Calculated properties

At the rev-vdW-DF2 level, the reaction H2O* → OH* + H* on Ru(0001) precovered with 3.1 Me-amd per nm² (1.59 nm² cell, Me-amd: N,N'-dimethylacetamidinate) (remark: not checked against measurements) shows a reaction energy with each species adsorbed separately of -0.59 eV.
At the ωB97M-V//ωB97X-D3(BJ) level, the gas-phase insertion reaction of GeH<sub>2</sub> with TaCl<sub>5</sub> giving Ta(GeH<sub>2</sub>Cl)Cl<sub>4</sub> (remark: this method missed its lab check on transition metals' reaction enthalpies; the bond is only partly broken in the product) shows a Δ<sub>r</sub>H(298 K) of -141.7 kJ/mol, a reaction Gibbs free energy (T = 100 °C, p = 1 bar) of -83.7 kJ/mol, a reaction Gibbs free energy (T = 200 °C, p = 1 bar) of -68.1 kJ/mol, a reaction Gibbs free energy (T = 300 °C, p = 1 bar) of -52.7 kJ/mol and a reaction Gibbs free energy (T = 400 °C, p = 1 bar) of -37.5 kJ/mol.
At the HSE level, a silicon–oxygen defect pair (Si<sub>Hf</sub>–O<sub>i</sub>) in o-HfO<sub>2</sub> (space group Pca2<sub>1</sub>) (charge +1, spin 1/2, about C1 symmetry, nucleus: O with 1 O at 1.31 Å and 2 Hf at 2.25 to 2.26 Å, 1.31 Å from the atom with the most spin) (remark: the electron may be partly the host's own) shows a smallest-magnitude principal value of the ¹⁷O hyperfine tensor of 26.8 MHz, an intermediate-magnitude principal value of the ¹⁷O hyperfine tensor of 31.0 MHz, a principal component of A(¹⁷O) with the largest absolute value of -134 MHz and an A<sub>iso</sub>^core(¹⁷O) of 42.7 MHz.
According to r2SCAN ΔSCF on r2SCAN+rVV10 geometries, an O atom (in C2H6ClO3Si; bonded to O and Si) of the adsorbed product of the step O-SiMe2Cl* + O3 → O-SiMeCl(OOOMe)* (earlier: SiMe2Cl2 binds at O-H and loses Cl as HCl) on α-cristobalite SiO<sub>2</sub>(101) surface with 4.9 single silanol groups per nm² (at a coverage of 0.61/nm²) (remark: its lab check passed, but had no case like this; the product may have lower forms; less sure, as electrons probably drifted into a level that the hole pulls down) has an E<sub>B</sub>(O 1s) (adsorbate-free surface E<sub>vac</sub> = 0, calibrated to one experimental line) of 538.80 eV, an O 1s CLS relative to the substrate component of 0.82 eV and a core-hole screening contribution to the O 1s BE shift relative to the substrate signal of -0.54 eV.
According to r2SCAN+rVV10, the polar Pca2₁ phase of ZrO<sub>2</sub> with 6.25 cat.% In and compensating vacancies on 1.56% of O sites (film orientation (111), biaxial strain 0%, one Zr<sub>30</sub>In<sub>2</sub>O<sub>63</sub> SQS, switching path: uniform, polar ↔ spacer layer swap) has a transition-state cell volume normalised by the number of cation sites of 34.06 Å³ and a calculated electronic band gap (at the transition state) of 4.05 eV.
According to LDA, m-HfO<sub>2</sub> (P21/c) with 1.56% N and 1.56% F on the anion sublattice (unstrained Hf<sub>32</sub>O<sub>62</sub>NF supercell) (remark: not checked against measurements) has an energy relative to the polar orthorhombic Pca2_1 phase of -52.8 meV per formula unit.
According to PBEsol ΔSCF on r2SCAN geometries, Mg on In's site next to N on P's site in zinc-blende InP (space group F-43m) (charge -1, atom: In with 1 N at 2.23 Å and 3 P at 2.59 to 2.60 Å, 2.2 Å from the defect) (remark: such values missed their lab check, which had only other elements; one k-point can split like atoms by about 0.3 eV) has an In 3d core-electron binding energy shift (ΔCEBE) relative to the pristine lattice of -0.14 eV.
At the PBE0-D3(BJ)/SMD//B3LYP-D4 level, the aqueous Ge–Si oxidation reaction between H<sub>2</sub>SO<sub>5</sub> and the GeH<sub>2</sub>(OH)–SiH<sub>3</sub> molecular cluster model of SiGe (+3 explicit H2O, [preassociated etchant] = 1 M, stepwise oxidation) (remark: this method missed its lab check; ωB97M-V's barriers for Ge and SiGe are far above those from measured etch rates) shows a maximum Gibbs energy rise from the reactants or any minimum to a later transition state at 25 °C of 77.0 kJ/mol and a common logarithm of the transition-state theory (TST) rate per bond per second with 1 molar pre-associated etchant at 25 °C of -0.7.
According to ωB97M-V/SMD//B3LYP-D4 with no outer waters, aqueous [Hf(C3H4O3)(H2O)6]²⁺ (dodecahedral, singlet, ligand bound by 1 alcohol O and 1 carboxyl O; ligand, in any protonation state: L-lactate) has a Wiberg index of the Hf–O_alc bond to the ligand of 0.87, a Wiberg bond index (WBI) for Hf–O(carboxyl) of 0.52, a min. Hf–O(aqua) Wiberg bond order (WBO) of 0.32 and a max. WBI(Hf–OH2) of 0.40.
At the r²SCAN level, Co substituting for Al at the coincidence interface of Al-terminated θ-CuAl2(001) with O-terminated α-quartz SiO2(0001) (one solute atom per 1.08 nm², matched at 3:5 surface cells, rotated by 15°, SiO2 strained by 3.5% and -0.4%) (remark: this method missed its lab check; an idealized interface, with no sites tried inside the SiO2; the partner has distorted; the fracture surfaces are metastable; may depend strongly on the coverage; the conductor would break within itself first; the bare oxygen-rich face may have a lower form) shows a Rice-Wang change in work of separation per solute atom, solute on the CuAl<sub>2</sub> fracture surface (negative if embrittling) of 0.69 eV and a segregation-induced change in W<sub>sep</sub> per unit area (solute staying on the CuAl<sub>2</sub> fracture surface) of 0.10 J/m².
At the HSE06 ΔSCF on r2SCAN+rVV10 geometries level, a Cl atom (in ClHOTi; bonded to Ti) of the adsorbed product of the step (O)2TiCl2* + H2O → (O)2TiCl(OH)* + HCl (earlier: TiCl4 binds at O-H and loses Cl as HCl, then the grafted group loses Cl as HCl to another O-H) on hydroxylated anatase TiO<sub>2</sub>(001) surface (4.7 terminal OH/nm²) (at a coverage of 0.78/nm²) (remark: its lab check passed, but had no case like this; the real surface's full reconstruction is left out; the product may have lower forms) shows an E<sub>B</sub>(Cl 2p3/2) (adsorbate-free surface E<sub>vac</sub> = 0, calibrated to one experimental line) of 204.29 eV.
According to optB88-vdW//rev-vdW-DF2, loss of one H atom from adsorbed CH<sub>3</sub>CH<sub>2</sub>CH<sub>3</sub> to the surface, forming CH<sub>3</sub>CH<sub>2</sub>CH<sub>2</sub>* and H*, on Al-terminated NiAl(100) (remark: not checked against measurements) has a reaction energy with each species adsorbed separately of -0.66 eV.
At the ωB97M-V/C-PCM//B3LYP-D4 level, H<sub>3</sub>PO<sub>4</sub> attack on a SiF<sub>3</sub>-OSi(OH)<sub>3</sub> cluster representing SiO<sub>2</sub> with Si–O bond rupture in aqueous medium (1 extra explicit H2O, etchant concentration 1 mol/L, stepwise via adduct) (remark: this method missed its lab check) shows a ΔG<sub>PC</sub> relative to isolated reactants (T = 25 °C) of 25.8 kJ/mol.
According to r2SCAN-D4/SMD//B3LYP-D4 with no outer waters, the aqueous conversion of [WO2(C2H2O3)(OH)]⁻ (distorted square pyramidal, singlet, ligand bound by 1 alcohol O and 1 carboxyl O) to [WO(C2H2O3)(OH)3]⁻ (octahedral, singlet, ligand bound by 1 alcohol O and 1 carboxyl O) (balanced by liquid water; ligand, in any protonation state: glycolate) (remark: not checked against measurements) has a ΔG° at 25 °C of 16.2 kJ/mol.
At the binary-encounter-Bethe (BEB) theory on G0W0 levels//ωB97X-D3(BJ) level, gaseous Ga(NEt2)2 (name: bis(diethylamido)gallium) (remark: this method missed its lab check) shows a peak electron-impact total ionization cross section (TICS) of 32.7 Å².
According to LAK on r2SCAN geometries, a Zn atom (bonded to 4 O; 3.76 Å from the defect) at an O vacancy holding one H (charge -1; as H on metal; the missing O was bonded to 2 In and 2 Zn; nearest metals Zn at 1.8 Å, In at 1.9 Å, In at 1.9 Å, Zn at 2.5 Å and Zn at 3.1 Å) in amorphous mixed oxide of indium, gallium and zinc in the atomic proportions 5:1:6 (remark: such values missed their lab check; a learned potential made the glass; the structure isn't a minimum in HSE06; metals trap two of the electrons, and in HSE06 such forms are almost never as stable as charge +1) has a QCC C_Q for Zn-67 of 21.1 MHz.
According to RPBE, a single Sb adatom on bare CoSi2(111), ending in a Si-Co-Si trilayer (unreacted with the surface) (remark: the same calculation in r2SCAN+rVV10 missed its lab check) has an adatom binding energy E<sub>b</sub>, free-atom reference (positive = bound) of 3.28 eV.
According to HSE, a carbon–silicon defect pair (C<sub>O</sub>–Si<sub>Zr</sub>) in m-ZrO<sub>2</sub> (lowest-energy configuration for each charge state) (remark: the supercell may bias an open shell's anisotropy; not checked against measurements) has a dE_f/dε_∥ ((001) biaxial strain, tension positive, charge state +3, E<sub>F</sub> = E<sub>VBM</sub>) of -12 meV/% and a formation energy strain slope, uniaxial tension ∥ [100], q = +3, E<sub>F</sub> − E<sub>VBM</sub> = 0 of -22 meV/%.
According to r2SCAN+rVV10, ferroelectric orthorhombic (Pca2_1) Hf<sub>0.5</sub>Zr<sub>0.5</sub>O<sub>2</sub>(111) sandwiched between short-circuited Pt(111) electrodes (6 cation planes thick, ordered alloy, fcc Pt strained to fit the film, abrupt single-domain model, polarization counted from cubic fluorite, with 1/2 O added and 1/2 H added for each outermost cation at its top interface, polarized away from the top interface, planes counted from the interface that the polarization points away from) (remark: not checked against measurements; an electrode reconstructed) has an average Bader charge of the cations in cation plane 1 of 2.66 e, an average Bader charge of the cations in cation plane 2 of 2.68 e, an average Bader charge of the cations in cation plane 3 of 2.67 e, an average Bader charge of the cations in cation plane 4 of 2.67 e, an average Bader charge of the cations in cation plane 5 of 2.67 e and an average Bader charge of the cations in cation plane 6 of 2.58 e.
At the rev-vdW-DF2 level, the reaction SiClN(CH3)2* → N(CH3)2* + SiCl* on Si-terminated HfSi(210) (axes b < c < a) (remark: this method missed its lab check) shows a forward activation barrier from the adsorbed reactant of 0.87 eV.
According to r2SCAN+rVV10 on rescaled r2SCAN geometries, a carbon interstitial (C<sub>i</sub>) in TiCo (space group Pm-3m) (most favorable C site, 2 Co + 4 Ti coordination, μ_C = μ(diamond)) (remark: not checked against measurements; run without spin, though r2SCAN and PBEsol would make the crystal ferromagnetic) has an energy of solution ΔE<sub>sol</sub> (ZPE not included) of -1.16 eV.
At the HSE level, As on B's site next to Be on B's site in cubic BAs (space group F-43m) (in its lowest form at each charge) (remark: not checked against measurements) shows a V<sub>rel</sub> (q = 0) of 22.5 Å³, a min. slope of formation energy vs. (001) biaxial tensile strain across orientational variants of the defect, charge 0 of -318 meV/%, a maximum dE_f/dε over defect orientations for biaxial tensile strain in the (001) plane, charge state 0 of -299 meV/%, a strain sensitivity of the defect formation energy under [110] uniaxial tensile stress, signed minimum over orientations (q = 0) of -166 meV/% and a maximum ∂E<sub>form</sub>/∂ε over orientations, uniaxial tension along [110] with lateral relaxation, charge state 0 of -128 meV/%.
According to r²SCAN, Hf-site Ga near the a-HfO<sub>2</sub>/a-InGaZn<sub>4</sub>O<sub>7</sub> interface (d = 0.4 Å from interface 2 into a-HfO<sub>2</sub>, local coordination 7 × O) (remark: one site in one model; a metastable level in HSE06; the same calculation in HSE06 missed its lab check) has an E<sub>t</sub> − E<sub>v</sub> (0/-1), a-InGaZn<sub>4</sub>O<sub>7</sub> of 0.38 eV.
At the TASK on r2SCAN geometries level, cubic SrTiO3 (Pm-3m) with Ce on 6.25% of the Sr sites (1.0×10²¹ cm⁻³) (periodic array of neutral dopants, at the undoped r2SCAN lattice, no spin-orbit coupling) (remark: not checked against measurements; forms that distort the whole host were lower) shows a mean energy of the lowest minority-spin Ce f level in the conduction band (above the valence band edge) of 4.24 eV, a bottom of the lowest minority-spin Ce f level in the conduction band (above the valence band edge) of 4.06 eV, a top of the lowest minority-spin Ce f level in the conduction band (above the valence band edge) of 4.68 eV, a filling of the lowest minority-spin Ce f level in the conduction band of 0.0 % and a share on Ce of the lowest minority-spin Ce f level in the conduction band of 65 %.
According to r2SCAN+rVV10//rev-vdW-DF2, HfBr(ads) on HfN(100) with Hf/N termination (remark: the same calculation in rev-vdW-DF2 missed its lab check) has an E<sub>f</sub> [reference phases: Hf(s), HBr(g), H<sub>2</sub>(g)] of -1.16 eV.
According to ωB97X-D3(BJ), the transition state of the gas-phase abstraction Ru(EtCp)(dmpd) + F → Ru(CH3C(CH2)CHC(CH2)CH2)(EtCp) + HF (doublet path; dmpd: 2,4-dimethylpentadienyl) has an absolute value of the imaginary frequency of 954 cm⁻¹, a total Hirshfeld charge of the reactant 1 fragment of 0.41 e and a net spin population on the first reactant fragment of 1.00.
At the HSE level, Hf-site Zn near the a-HfO<sub>2</sub>/a-In<sub>3</sub>GaZn<sub>2</sub>O<sub>8</sub> interface (d = 1.7 Å from interface 2 into a-HfO<sub>2</sub>, local coordination 6 × O) (remark: one site in one model) shows a net spin magnetic moment in charge state 0 of 0.00 μB, a shortest bond distance from the Zn atom, to a neighbouring O, charge state 0 of 1.942 Å and an intrinsic atomic orbital charge, Zn atom, q = 0 of 1.54 e.
At the r²SCAN level, a magnesium–hydrogen defect pair (Mg<sub>B</sub>–H<sub>i</sub>) in zinc-blende BN (charge -2, Cs symmetry, local vibrational mode: the highest of 3, mainly a stretch of B-H) shows a fractional contribution of the defect's hydrogen atom to the kinetic energy of the mode of 0.96, a mode KE fraction on one B (1.16 Å from defect H) of 0.03 and an angular deviation from ⟨111⟩ of the motion of the hydrogen atom in the defect of 16 °.
At the HSE06-D3(BJ)//r2SCAN+rVV10 with a ωB97M-V cluster correction level, the etch step (*Ge)2(*GeH)GeF + HF(g) + H2O(g) → (*Ge)2GeF2 + *GeH2 + H2O(g) (HF breaking the Ge-Ge dimer bond, with H2O as the proton's relay) on H-terminated Ge(100)-(2×1) (one H per dimer atom) (1.28 nm² supercell) (remark: not checked against measurements) shows a coadsorption energy E<sub>coads</sub> of both reactant molecules (negative = bound) of -0.94 eV.
At the r2SCAN+rVV10 level, single-layer AlGaS<sub>2</sub>Se with the α-In<sub>2</sub>Se<sub>3</sub> structure, layer sequence S–Al–Se–Ga–S from the bottom (relaxed from a polar seed structure with metal-anion tetrahedra below and octahedra above) (remark: not checked against measurements; another form is lower than the polar one) shows a VBM with respect to the top-side vacuum level (at 0.08 of the way from Γ to M) of -6.491 eV and a vacuum-aligned CBM at M (top-side vacuum reference) of -5.171 eV.
At the PBEsol at r2SCAN's lattice level, a phosphorus substitutional on oxygen (P<sub>O</sub>) in monoclinic Ga<sub>2</sub>O<sub>3</sub> (charge -1, at a 3-fold site of O, Cs symmetry, atom: the defect's P, with 5 Ga as neighbours) shows an Einstein wavenumber ν̃_E in the stiffest direction with the remaining atoms held fixed of 456 cm⁻¹.
According to r²SCAN, non-centrosymmetric orthorhombic Pca21 Hf<sub>0.5</sub>Zr<sub>0.5</sub>O<sub>2</sub> with Se on 6.25% of the anion positions (at zero stress, single quasirandom Hf<sub>16</sub>Zr<sub>16</sub>O<sub>60</sub>Se<sub>4</sub> supercell without domain walls, tensor axes: 1 long axis, 3 along P (P = 0 in fluorite)) (remark: not checked against measurements) has an elastic modulus C11 of 315 GPa, an elastic modulus C22 of 300 GPa, an elastic modulus C33 of 313 GPa, an elastic modulus C23 of 124 GPa, an elastic modulus C13 of 95 GPa and an elastic modulus C12 of 148 GPa.